{"formula": "single-atom Bi on H-saturated diamond(111) (one H per top-layer C)", "xc": "r²SCAN+rVV10", "nearest-neighbour distance to H at the preferred adsorption site [angstrom]": 3.11, "height above the topmost atom of the clean surface at the most stable adsorption site [angstrom]": 2.84, "Bader charge at the most stable site [e]": 0.01, "size of the adatom's Hirshfeld spin moment at its lowest-energy binding site [μB]": 2.79}
{"formula": "single Si adatom on Si(100)-(2×1), with one H on each dimer atom", "xc": "r²SCAN+rVV10", "distance to the closest H atom at the transition state for the easiest surface hop [angstrom]": 1.49, "height above the topmost atom of the clean surface at the saddle point of the lowest-barrier hop [angstrom]": -0.47, "absolute Hirshfeld spin moment of the adatom at the saddle point of the easiest hop [μB]": 0.00}